First-principles data

[r2SCAN+rVV10//rev-vdW-DF2] the reaction MoH(cyclo[CCHCHCHCH])(CO)3* → MoH(CO)3* + cyclo[CCHCHCHCH]* on Mo(110) (remark: the same calculation in rev-vdW-DF2 missed its lab check; the barrier may be far too high, as the path may not begin at the reactant's lowest pose): activation barrier from the adsorbed reactant = 0.78 eV
[optB88-vdW//rev-vdW-DF2] reaction cyclo[C(C(C)(CH2))CCC(CH2)CHCH]* → cyclo[C(CH2)CCCCHCH]* + CH2CC* on Ru(10-15) (remark: the same calculation in rev-vdW-DF2 missed its lab check): activation barrier from the adsorbed reactant = 1.43 eV